DFT results

rVV10 run on TiMoN₂ (space group #164) finished: DOS within ~0.2 eV of EF = 0.265 states/eV per atom